Relaxed structures from a DFT study of the reaction Sb(CH3)3(g) → Sb(CH3)2* + CH3* (dissociative adsorption; Sb(CH3)2 goes to the P atom and CH3 to the In atom) at two top atoms that face each other across a trough (bare In and bare P) on clean InP(110)

They can include metastable forms, forms that only their symmetry keeps from distorting, and reference structures, such as a clean host or a free molecule. Many lattices were held, and may come from another functional. Learned potentials proposed many of the starting structures, and made any amorphous part.

A slab (3 C, 21 H, 30 In, 30 P and 1 Sb atoms), relaxed in r2SCAN+rVV10 with the first 24 atoms held:
85
Lattice="12.4857 0 0 0 11.7716 0 0 0 27.5" pbc="T T F"
H 0 1.01 6
H 4.162 1.01 6
H 8.324 1.01 6
H 0 6.896 6
H 4.162 6.896 6
H 8.324 6.896 6
H 2.081 3.589 6.261
H 6.243 3.589 6.261
H 10.405 3.589 6.261
H 2.081 9.475 6.261
H 6.243 9.475 6.261
H 10.405 9.475 6.261
In 0 0 7.429
In 4.162 0 7.429
In 8.324 0 7.429
P 2.081 4.414 7.429
P 6.243 4.414 7.429
P 10.405 4.414 7.429
In 0 5.886 7.429
In 4.162 5.886 7.429
In 8.324 5.886 7.429
P 2.081 10.3 7.429
P 6.243 10.3 7.429
P 10.405 10.3 7.429
P 4.162 1.393 9.53
P 8.326 1.39 9.533
P 12.484 1.39 9.53
In 2.079 2.866 9.481
In 6.246 2.865 9.482
In 10.405 2.869 9.484
P 0.001 7.277 9.534
P 4.162 7.269 9.533
P 8.324 7.275 9.532
In 2.086 8.75 9.481
In 6.24 8.746 9.476
In 10.404 8.752 9.483
P 2.079 4.301 11.594
P 6.244 4.296 11.603
P 10.403 4.305 11.6
In 0.001 5.789 11.581
In 4.165 5.778 11.581
In 8.318 5.787 11.579
P 2.083 10.197 11.593
P 6.247 10.189 11.59
P 10.403 10.188 11.6
In 4.171 11.677 11.575
In 8.323 11.678 11.585
In 12.483 11.673 11.574
P 4.164 7.266 13.64
P 0.004 1.386 13.658
P 4.169 1.395 13.662
P 8.306 1.398 13.67
In 2.088 2.87 13.748
In 10.4 2.853 13.746
P 0.009 7.271 13.679
P 8.324 7.274 13.668
In 2.098 8.742 13.728
In 6.235 8.741 13.731
In 10.41 8.739 13.746
In 6.228 2.9 13.786
In 0 5.358 15.324
In 8.308 5.383 15.333
In 4.178 11.279 15.312
In 8.333 11.272 15.317
In 12.484 11.27 15.314
In 4.144 5.569 15.513
P 2.083 4.13 15.954
P 10.393 4.139 15.971
P 6.219 4.179 15.995
P 2.094 10.035 15.959
P 6.251 10.024 15.965
P 10.41 10.025 15.975
H 1.05 7.736 17.941
Sb 3.65 6.974 18.067
H 1.161 6.024 18.469
C 1.57 7.029 18.587
H 3.801 9.605 18.618
H 5.396 8.869 18.905
C 4.323 8.754 19.055
H 3.857 4.556 19.248
C 4.268 5.527 19.528
H 5.356 5.461 19.542
H 1.479 7.343 19.628
H 4.087 8.662 20.116
H 3.897 5.819 20.512

A slab (3 C, 21 H, 30 In, 30 P and 1 Sb atoms), relaxed in r2SCAN+rVV10 with the first 24 atoms held:
85
Lattice="12.4857 0 0 0 11.7716 0 0 0 27.5" pbc="T T F"
H 0 1.01 6
H 4.162 1.01 6
H 8.324 1.01 6
H 0 6.896 6
H 4.162 6.896 6
H 8.324 6.896 6
H 2.081 3.589 6.261
H 6.243 3.589 6.261
H 10.405 3.589 6.261
H 2.081 9.475 6.261
H 6.243 9.475 6.261
H 10.405 9.475 6.261
In 0 0 7.429
In 4.162 0 7.429
In 8.324 0 7.429
P 2.081 4.414 7.429
P 6.243 4.414 7.429
P 10.405 4.414 7.429
In 0 5.886 7.429
In 4.162 5.886 7.429
In 8.324 5.886 7.429
P 2.081 10.3 7.429
P 6.243 10.3 7.429
P 10.405 10.3 7.429
P 0 1.399 9.523
P 4.161 1.393 9.528
P 8.323 1.384 9.533
In 2.083 2.877 9.492
In 6.245 2.867 9.474
In 10.399 2.871 9.484
P 0.007 7.271 9.539
P 8.322 7.284 9.531
In 2.094 8.735 9.466
In 6.233 8.744 9.476
In 10.412 8.74 9.47
P 4.165 7.257 9.556
P 2.086 4.32 11.604
P 6.242 4.324 11.566
P 10.391 4.338 11.579
In 0.003 5.797 11.602
In 8.308 5.816 11.592
P 2.085 10.184 11.581
P 6.247 10.163 11.612
P 10.415 10.169 11.593
In 8.331 11.648 11.566
In 0 11.666 11.551
In 4.177 11.654 11.553
In 4.165 5.808 11.656
P 4.164 1.433 13.591
P 8.323 1.4 13.611
P 0.013 1.478 13.566
In 2.125 8.652 13.649
In 6.247 2.919 13.717
In 10.389 2.906 13.722
P 8.303 7.249 13.722
P 12.484 7.255 13.724
In 10.388 8.713 13.731
In 2.12 2.961 13.803
P 4.165 7.169 13.806
In 6.191 8.698 13.755
In 12.265 11.438 15.222
In 8.303 11.324 15.288
In 4.345 11.423 15.305
In 0.05 5.349 15.408
In 8.292 5.31 15.375
P 2.042 10.338 15.665
In 4.209 5.611 15.934
P 6.251 4.031 15.952
P 2.112 4.116 16.036
P 10.42 4.121 15.976
P 6.268 10.036 15.994
P 10.362 10.042 15.958
H 5.033 7.707 17.54
C 4.609 6.727 17.768
Sb 1.708 8.996 17.807
H 5.359 6.141 18.305
H 4.341 9.627 18.282
H 3.729 6.837 18.402
H 11.847 10.289 18.459
H 0.724 11.454 18.529
C 3.422 9.849 18.821
C 0.396 10.439 18.764
H 3.276 10.927 18.907
H 3.479 9.402 19.816
H 0.488 10.276 19.841

A slab (3 C, 21 H, 30 In, 30 P and 1 Sb atoms), relaxed in r2SCAN+rVV10 with the first 24 atoms held:
85
Lattice="12.4857 0 0 0 11.7716 0 0 0 27.5" pbc="T T F"
H 0 1.01 6
H 4.162 1.01 6
H 8.324 1.01 6
H 0 6.896 6
H 4.162 6.896 6
H 8.324 6.896 6
H 2.081 3.589 6.261
H 6.243 3.589 6.261
H 10.405 3.589 6.261
H 2.081 9.475 6.261
H 6.243 9.475 6.261
H 10.405 9.475 6.261
In 0 0 7.429
In 4.162 0 7.429
In 8.324 0 7.429
P 2.081 4.414 7.429
P 6.243 4.414 7.429
P 10.405 4.414 7.429
In 0 5.886 7.429
In 4.162 5.886 7.429
In 8.324 5.886 7.429
P 2.081 10.3 7.429
P 6.243 10.3 7.429
P 10.405 10.3 7.429
P 4.163 1.393 9.53
P 8.326 1.39 9.533
P 12.483 1.391 9.53
In 2.079 2.865 9.479
In 6.246 2.865 9.482
In 10.404 2.87 9.484
P 0.001 7.277 9.535
P 4.164 7.268 9.535
P 8.326 7.273 9.536
In 2.087 8.747 9.479
In 6.242 8.745 9.475
In 10.404 8.751 9.482
P 2.08 4.3 11.593
P 6.248 4.296 11.604
P 10.407 4.303 11.604
In 0.004 5.788 11.583
In 4.166 5.775 11.583
In 8.322 5.786 11.587
P 2.08 10.194 11.591
P 6.244 10.187 11.591
P 10.398 10.188 11.6
In 4.167 11.674 11.572
In 8.317 11.678 11.583
In 12.48 11.669 11.57
P 4.165 7.264 13.643
P 0.005 1.386 13.652
P 4.171 1.402 13.651
P 8.309 1.394 13.673
In 2.088 2.871 13.748
P 0.008 7.268 13.68
P 8.325 7.27 13.677
In 2.099 8.739 13.728
In 6.237 8.739 13.733
In 10.41 8.738 13.746
In 6.235 2.9 13.786
In 10.402 2.853 13.75
In 0.002 5.357 15.328
In 8.309 5.379 15.346
In 0 11.273 15.31
In 4.185 11.29 15.303
In 8.338 11.266 15.32
In 4.145 5.565 15.517
P 2.084 4.125 15.955
P 10.397 4.135 15.977
P 6.218 4.172 16
P 2.101 10.046 15.951
P 6.249 10.026 15.966
P 10.417 10.021 15.979
H 1.017 7.808 17.791
Sb 3.598 7.004 18.039
H 1.078 6.129 18.427
C 1.504 7.131 18.493
H 3.959 9.633 18.533
H 5.417 8.744 19.033
C 4.328 8.749 19.051
H 3.634 4.595 19.257
C 4.105 5.541 19.526
H 1.392 7.513 19.51
H 5.187 5.406 19.552
H 3.958 8.721 20.078
H 3.746 5.874 20.501
